Simulation summary

When Cr_{Ti} in antiferrodistortive STO (charge +1, spin 1/2, about C1 symmetry, nucleus: Ti with 6 O at 1.83 to 2.09 Å, 3.94 Å from the atom with the most spin) is calculated with hybrid DFT (HSE06) (remark: hardly checked against measurements for such a metal; some of the distortion may be the host's own), the ⁴⁷Ti hyperfine matrix eigenvalue with the smallest absolute value is 0.59 MHz, the intermediate-magnitude principal value of the ⁴⁷Ti hyperfine tensor is 0.71 MHz, the largest-magnitude principal value of the ⁴⁷Ti hyperfine tensor is 0.72 MHz and the core contribution to A_iso(⁴⁷Ti) is 0.05 MHz.
When B on Mg's site next to Ti on Mg's site in MgO in Fm-3m (charge +2, spin 1/2, about C1 symmetry, nucleus: Ti with 6 O at 1.97 to 2.15 Å, part of the defect and with the most spin) is calculated with hybrid DFT (HSE06) (remark: transition-metal guests' couplings missed their lab check; much of the isotropic part may be the PAW potential's error; the orbital term is left out, and may be large), the ⁴⁷Ti hyperfine matrix eigenvalue with the smallest absolute value is 25.4 MHz, the intermediate-magnitude principal value of the ⁴⁷Ti hyperfine tensor is 27.2 MHz, the largest-magnitude principal value of the ⁴⁷Ti hyperfine tensor is 79.0 MHz and the core contribution to A_iso(⁴⁷Ti) is 60.1 MHz.